Calculated properties

| Compound | Case | Functional | Remark | Infrared intensity (per cell, field normal to the surface) [km/mol] |
|---|---|---|---|---|
| hydroxylated α-cristobalite SiO2(101) (single silanols, 4.9 OH/nm²) | band of the O-H stretch of weakly hydrogen-bonded OH bonded to Si (the lower in wavenumber of 2 such; one mode per cell) at the reacting site before the step O-SiMe3* + MoO2Cl2 → O-MoO2Cl* + SiMe3Cl (earlier: SiMe3(NMe2) binds at O-H and loses NMe2 as HNMe2), lateral cell size 1.6 nm² | r2SCAN+rVV10 | not checked against measurements | 15 |